Calculated properties

BaTb$_2$O$_4$ (C2/m) was studied in r²SCAN, where its mean atomic volume equals 15.9 Å^3/atom.